At the r²SCAN+SOC level, RuW2Ta3 (110) in No. 123 (thickness t = 6.8 Å) shows a work function Φ of 4.7 eV.
At the DFT-PBEsol level, S substituting for O (6-fold site) in hexagonal La2O3 in P-3m1 (1 in 18) shows a substitution energy E_sub of 2.0 eV.
According to DFT-PBEsol, Pb3Pd2NiLu3 in No. 174 has a ΔH_f of -0.6 eV atom⁻¹.
According to DFT-r2SCAN, a neutral missing rhodium atom (next to 10 Ni and 2 Rh) in Ni5Rh3 in No. 119 (32-site supercell, μ_Rh at the Rh-rich limit) has a ΔE_f of 1.7 eV.